monoclinic IGZO (P2/m, no. 10), Sn_Ga, Ga and Zn ordered in rows, charge +1, atom: O with 1 Ga at 1.91 Å, 1 Sn at 1.99 Å and 2 Zn at 2.01 to 2.39 Å, 2.0 Å from the defect / HSE06 ΔSCF on r2SCAN geometries (remark: such values missed their lab check) / O 1s BE shift referenced to the same crystallographic site in the pristine host: 0.78 eV / O 1s BE shift referenced to the mean over O sites in the pristine host: 1.05 eV